RPBE on rescaled r2SCAN geometries gives a S interstitial defect (S(i)) in TiSi2 (space group Fddd) (S pushes one Si aside and takes its lattice position, H2S/H2 atmosphere at 1 bar of each gas, barring compound formation) (remark: not checked against measurements) a log10 of the equilibrium concentration of dissolved S in atoms per host atom at 100 °C of -39.9, a log10 of the equilibrium concentration of dissolved S in atoms per host atom at 400 °C of -23.2 and a log10 of the equilibrium concentration of dissolved S in atoms per host atom at 800 °C of -15.4. PBEsol on rescaled r2SCAN geometries gives vacancy-trapped sulfur in Ir (space group Fm-3m) (vacancies in thermal equilibrium, S2 partial pressure of 1 bar, neglecting compound formation) (remark: not checked against measurements) a log10 of the equilibrium concentration of dissolved S in atoms per host atom at 100 °C of -23.4, a log10 of the equilibrium concentration of dissolved S in atoms per host atom at 400 °C of -14.7 and a log10 of the equilibrium concentration of dissolved S in atoms per host atom at 800 °C of -10.5. r²SCAN gives a S interstitial defect (S(i)) in NiSi (space group Pnma) (S on the Ni site with the host atom pushed off it, p(S2) = 1 bar, assuming no compound formation) (remark: not checked against measurements) a log10 of the equilibrium concentration of dissolved S in atoms per host atom at 100 °C of -45.5, a log10 of the equilibrium concentration of dissolved S in atoms per host atom at 400 °C of -27.5 and a log10 of the equilibrium concentration of dissolved S in atoms per host atom at 800 °C of -19.1. r2SCAN+rVV10 on rescaled r2SCAN geometries predicts that a S interstitial defect (S(i)) in IrAl (space group Pm-3m) (p(H2S) = p(H2) = 1 bar, assuming no compound formation) (remark: not checked against measurements; the real crystal is probably full of vacancies, unlike this ideal one; the small cell strains the interstitial, raising its energy) has a log10 of the equilibrium concentration of dissolved S in atoms per host atom at 100 °C of -96.2, a log10 of the equilibrium concentration of dissolved S in atoms per host atom at 400 °C of -54.3 and a log10 of the equilibrium concentration of dissolved S in atoms per host atom at 800 °C of -34.7. PBEsol on rescaled r2SCAN geometries gives vacancy-trapped sulfur in Rh (space group Fm-3m) (vacancies in thermal equilibrium, S2 partial pressure of 1 bar, neglecting compound formation) (remark: not checked against measurements) a log10 of the equilibrium concentration of dissolved S in atoms per host atom at 100 °C of -6.6, a log10 of the equilibrium concentration of dissolved S in atoms per host atom at 400 °C of -5.2 and a log10 of the equilibrium concentration of dissolved S in atoms per host atom at 800 °C of -4.5. RPBE on rescaled r2SCAN geometries gives a S interstitial defect (S(i)) in CuAl2 (space group I4/mcm) (p(H2S) = p(H2) = 1 bar, assuming no compound formation) (remark: not checked against measurements) a log10 of the equilibrium concentration of dissolved S in atoms per host atom at 100 °C of -12.5, a log10 of the equilibrium concentration of dissolved S in atoms per host atom at 400 °C of -8.3 and a log10 of the equilibrium concentration of dissolved S in atoms per host atom at 800 °C of -6.2. r2SCAN+rVV10 on rescaled r2SCAN geometries predicts that a S interstitial defect (S(i)) in Cu (space group Fm-3m) (S2 partial pressure of 1 bar, provided no compound precipitates) (remark: not checked against measurements) has a log10 of the equilibrium concentration of dissolved S in atoms per host atom at 100 °C of -33.5, a log10 of the equilibrium concentration of dissolved S in atoms per host atom at 400 °C of -20.7 and a log10 of the equilibrium concentration of dissolved S in atoms per host atom at 800 °C of -14.7. r2SCAN+rVV10 on rescaled r2SCAN geometries gives a S interstitial defect (S(i)) in Mo (space group Im-3m) (p(H2S) = p(H2) = 1 bar, assuming no compound formation) (remark: not checked against measurements) a log10 of the equilibrium concentration of dissolved S in atoms per host atom at 100 °C of -57.1, a log10 of the equilibrium concentration of dissolved S in atoms per host atom at 400 °C of -32.8 and a log10 of the equilibrium concentration of dissolved S in atoms per host atom at 800 °C of -21.4. RPBE on rescaled r2SCAN geometries predicts that vacancy-trapped sulfur in Pd (space group Fm-3m) (vacancies in thermal equilibrium, S2 partial pressure of 1 bar, neglecting compound formation) (remark: not checked against measurements; run without spin, though r2SCAN would give the crystal moments; beyond the dilute limit, so only a formal value) has a log10 of the equilibrium concentration of dissolved S in atoms per host atom at 100 °C of -0.3 and a log10 of the equilibrium concentration of dissolved S in atoms per host atom at 400 °C of -1.7. r²SCAN predicts that vacancy-trapped sulfur in W (space group Im-3m) (vacancies in thermal equilibrium, S2 partial pressure of 1 bar, neglecting compound formation) (remark: not checked against measurements) has a log10 of the equilibrium concentration of dissolved S in atoms per host atom at 100 °C of -31.7, a log10 of the equilibrium concentration of dissolved S in atoms per host atom at 400 °C of -19.2 and a log10 of the equilibrium concentration of dissolved S in atoms per host atom at 800 °C of -13.3. RPBE on rescaled r2SCAN geometries predicts that a S interstitial defect (S(i)) in NiAl (space group Pm-3m) (p(H2S) = p(H2) = 1 bar, assuming no compound formation) (remark: not checked against measurements) has a log10 of the equilibrium concentration of dissolved S in atoms per host atom at 100 °C of -57.4, a log10 of the equilibrium concentration of dissolved S in atoms per host atom at 400 °C of -32.6 and a log10 of the equilibrium concentration of dissolved S in atoms per host atom at 800 °C of -21.0.